Computed values

When an O vacancy near the interface of orthorhombic Hf0.5Zr0.5O2(100) on amorphous SiO2 (0.7 Å into the orthorhombic Hf0.5Zr0.5O2 from interface 1, at a site bonded to 1 Hf + 1 Zr) is calculated with HSE (remark: one site in one model; this method missed its lab check), the vertical level above valence band of orthorhombic Hf0.5Zr0.5O2 (charge 0 to +1) is 3.75 eV, the relaxation energy after the vertical transition (charge 0 to +1) is 1.13 eV and the mass-weighted displacement ΔQ between the charge states (+1/0) is 4.3 amu^½ Å.